DFT results

Compound  Space group  Functional  Volume [Å³ per atom]
BaPd₅Si  No. 123  r2SCAN meta-GGA  17.9